{"formula": "CoFe₄(100) surface", "sg": "C2/m", "case": "10.4 Å slab", "xc": "r2SCAN meta-GGA", "remark": "doubtful", "average DOS within approximately ±0.2 eV of the Fermi level [states/eV per atom]": 1.747}